First-principles data

HSE06 gives B on C's site next to B on C's site in 4H-SiC (P63mc) (4H polytype, charge -1, spin 1/2, on the quasi-cubic site of C and the quasi-cubic site of C, about Cs symmetry, nucleus: Si with 2 C at 1.87 to 1.88 Å and 2 B at 1.96 Å, 1.96 Å from the atom with the most spin) a net spin on the atom (in its Voronoi cell) of 0.106 electrons, a net s spin on the atom (in its PAW sphere) of -0.002 electrons, a net p spin on the atom (in its PAW sphere) of 0.070 electrons and a net d spin on the atom (in its PAW sphere) of 0.015 electrons.

PBEsol on HSE06 geometries predicts that Cu on Si's site in diamond cubic Si (Fd-3m) (charge -2, spin 1/2, about Cs symmetry, nucleus: Si with 1 Cu at 2.31 Å and 3 Si at 2.34 to 2.37 Å, with the most spin) has a net spin on the atom (in its Voronoi cell) of 0.174 electrons.

PBEsol on HSE06 geometries predicts that a B dopant on a Hf site in monoclinic HfO2 (charge +1, spin 1, about C1 symmetry, nucleus: Hf with 7 O at 2.03 to 2.25 Å, 6.3 Å from the atom with the most spin) (remark: a lower, rearranged state exists) has a net spin on the atom (in its Voronoi cell) of 0.009 electrons.

DD-PBE0 on HSE06 geometries predicts that a vacancy of Ga in zinc-blende GaAs (F-43m) (charge 0, spin 3/2, about C3v symmetry, nucleus: Ga with 4 As at 2.45 to 2.46 Å, 6.19 Å from the atom with the most spin, mean of 3 alike) has a net spin on the atom (in its Voronoi cell) of 0.011 electrons.